Calculated properties

CdCrSTe (space group P3m1, No. 156) by LAK => magnetic moment 0.97 μB/atom
BaCrO2 (space group P4/mmm, No. 123), under biaxial strain of -3% in the (001) plane by PBE+U => magnetic moment 0.00 μB/atom
Co2PtSi3 (space group P4/mmm, No. 123) by DFT-LDA => magnetic moment 0.03 μB/atom
C3Cr2N3Zr4 (space group P4mm, No. 99), spins antiparallel between neighbouring (100) planes by GGA-PBE => magnetic moment 0.02 μB/atom
NbO8TiV2 (space group Cmm2, No. 35), +1.5% shear, axes [001] and [100] by GGA-PBEsol => magnetic moment 0.25 μB/atom
O2RbV (space group P4/mmm, No. 123), in the KVO2 lattice by SCAN => magnetic moment 0.50 μB/atom
cobalt monoaluminide (space group Pm-3m, No. 221), in the IrAl lattice by vdW-DF-cx => magnetic moment 0.00 μB/atom
HfTa2TiO8 (space group Cmmm) by GGA-PBE => magnetic moment 0.12 μB/atom
Heusler Co2SnTi, uniaxial strain ε = +2% along [110] by GGA-PBE => magnetic moment 0.50 μB/atom [measured: unstrained Co2SnTi (full Heusler, Fm-3m): saturation moment per atom 0.49 μB]
O4RuTi (space group P2_1/c, No. 14), under biaxial strain of +3% in the (010) plane by HSE => magnetic moment 0.33 μB/atom
Re2S5Se3SnTa (space group P3m1, No. 156) by rVV10 => magnetic moment 0.00 μB/atom
AlAuMn2O6 (space group Pmm2, No. 25), at a pressure of 5 GPa by GGA-PBE (remark: doubtful: it relaxed to a cell whose proportions differ from the given one's by over 8%) => magnetic moment 0.65 μB/atom
Ni3Ga (space group Pm-3m) by r²SCAN => magnetic moment 0.24 μB/atom [measured: Ni3Ga (Pm-3m): saturation moment per atom 0.029 μB (doped with 0.1 at.% Fe; printed per Fe atom, magnetization)]
Ni2In-type Fe2Ge by AM05 => magnetic moment 1.15 μB/atom
Li3Mn3SbO8 (space group C2/m), +2.4% biaxial strain in the (001) plane by GGA-PBEsol => magnetic moment 0.20 μB/atom
S2Se2VZr, atomically thin sheet by GGA-PBEsol => magnetic moment 0.17 μB/atom